Formula  System  Method  Remark  Result
hydroxylated hexagonal La2O3(0001), with 10.0 OH per nm²  reaction OH* + EtSH → SEt* + H2O (surface group's replacement), 1.20 nm² cell  r²SCAN+rVV10  -  change in the pre-reaction adsorption energy on including ZPE 0.04 eV
(110) facet of MgF₂  ligand transfer F* + Hhfac → hfac* + HF, which hands hfac to a top Mg atom (originally bonded to 5 F), 1.58 nm^2 surface supercell  r²SCAN+rVV10  -  ZPE contribution to the adsorption energy of the unreacted adsorbed state -0.03 eV
Cu(111) surface, no adsorbates or surface termination groups  reaction MoO2Cl2 → MoO2Cl* + Cl* (dissociative adsorption), periodic surface cell, 0.88 nm²  r²SCAN+rVV10  -  change in the pre-reaction adsorption energy on including ZPE -0.01 eV; difference in zero-point energy between the product and the separated reactants (product minus reactants) -0.01 eV
Cl-terminated Ge(001)-(2×1)  reaction SiH3(g) + Cl* → SiH3Cl(g) (abstraction by a radical) at a surface Ge atom, periodic surface cell, 2.56 nm²  r²SCAN+rVV10  an electron probably moves on adsorption; the surface has already gained unpaired spins  change in the pre-reaction adsorption energy on including ZPE 0.15 eV
otherwise H-covered 4H-SiC(000-1) with bilayer steps  reaction SiHCl(g) → SiHCl* (addition to dangling bonds; the Si atom bridges the two sites) at two neighbouring atoms of a step's edge (bare Si and bare Si), 2.62 nm² cell  r²SCAN+rVV10  a structure isn't fully relaxed; its electronic state is in doubt; one of the step's bonds has already formed  change in the pre-reaction adsorption energy on including ZPE 0.10 eV
clean silicon (100) surface with buckled dimers in a p(2×2) arrangement  etch step SOCl2(g) → Cl (on 1 Si) + SOCl (on 1 Si) (SOCl2 breaking its S-Cl bond), supercell cross-section 1.18 nm²  r²SCAN+rVV10  -  ZPE(adsorbed reactant state) − ZPE(separated reactants) 0.02 eV; ΔE_ZPE for forming the product from the separated reactants 0.03 eV
Si0.5Ge0.5(100)-(2×1), with one F on each dimer atom  etch step F2(g) → F (on a further Ge and a further Si) + F (on the site's own Si), with the surface's Ge-Si parted (the first reaction of F2 near the Si-Ge dimer bond of (*Ge)2(*GeF)SiF), at a site where one Ge atom starts bonded to F at 1.74, Si at 2.40, Si at 2.41, Si at 2.46 Å, 1.22 nm² cell  r²SCAN+rVV10  one random arrangement of the alloy  ZPE contribution to the adsorption energy of the unreacted adsorbed state 0.03 eV; reaction ZPE change, ΔZPE_rxn (product minus separated reactants) 0.05 eV
clean AlN (101̄0)  reaction Mg(C5H5)2(g) → MgC5H5* + C5H5* (dissociative adsorption; MgC5H5 goes to the N atom and C5H5 to the Al atom) at two bonded surface atoms (bare Al and bare N), periodic surface cell, 1.23 nm²  r²SCAN+rVV10  crowded by its periodic images  change in the pre-reaction adsorption energy on including ZPE -0.01 eV